Simulation summary

CuCs5P2 (P63/mmc) by r2SCAN+rVV10 → theoretical E_g^dir 0.61 eV
Sn2NpLiCl8 (P-1) by r2SCAN+U → spin splitting between the valence band edges 0.76 eV, energy separation between the spin-up and spin-down conduction band minima 0.23 eV
Ac2PrNa3Te6 (C2/m) by r2SCAN+rVV10 → E(VB) − E(VB−1) 0.01 eV
VAgO3 (P21/m) by r²SCAN → m_h* (∥ a) 1.4 m₀, m*_h,b 2.0 m₀, m_h* (⊥ ab plane) 47 m₀
C21H13NOS2 (P-1) by r2SCAN+rVV10 → average Bader volume of C 10.2 Å3, average Bader volume of H 6.3 Å3, average Bader volume of O 12.8 Å3, average Bader volume of N 22.0 Å3, average Bader volume of S 26.5 Å3
ZnSc2Ge2 (P4/mbm) by HSE06 → theoretical band gap E_g 0.0 eV
V2TaSb (Ama2) by r²SCAN → bare plasma frequency ω_pl 1.75 eV, Fermi-surface rms average of v_F 2.20 ×10⁵ m/s, figure of merit ρ_0λ 37.9 ×10⁻¹⁶ Ω m², ħω_p,min 1.69 eV, highest plasma frequency ω_p in any direction 1.83 eV, product of bulk resistivity and mean free path (ρ_0λ) along the optimal axis 35.2 ×10⁻¹⁶ Ω m²
ScMg2SbO6 (R3) by r²SCAN → incompressibility 172 GPa
GaAu3Th2 (Pmm2) by r²SCAN → DOS at the Fermi level (SOC included) 0.60 per eV per atom
AgMnBaP (P4/nmm) by r²SCAN → small-sphere absorption in water over the 400–700 nm range 21 μm²/μm³, small-sphere absorption in water over the 700–1350 nm range 10 μm²/μm³
CuRuNi6 (P4/mmm) by r²SCAN → net magnetization 0.7 μ_B/atom
Rh2RuO6 (P42/mnm) by HSE06 → theoretical band gap E_g 0.0 eV
Pd4BaB (P6/mmm) by r²SCAN → Ba 5d partial density of states at the Fermi level per eV per Ba atom 0.19, Pd 4d partial density of states at the Fermi level per eV per Pd atom 0.16, B 2p partial density of states at the Fermi level per eV per B atom 0.30
Ga12Ni6Sr (R-3m) by r²SCAN → unsigned quadrupole coupling constant (QCC) of Ni 3.60 MHz, highest ν_NQR(Ni) 1.87 MHz
Ga7Zn5Sr (Imm2) by r²SCAN → unscreened free-electron (Drude) plasma energy 6.50 eV, minimum unscreened plasma energy over polarizations 6.24 eV, ħω of the lowest plasmon 12.96 eV, −Re(ε)/Im(ε) at a wavelength of 633 nm 1.1, solar absorptance of an opaque sample 17 %, luminous transmittance of a 10 nm thick film 11 %
MoWSe2S2 (P3m1) by r2SCAN+rVV10 → hole effective mass m_h* in the (001) plane 0.72 m₀, hole effective mass along c 4.8 m₀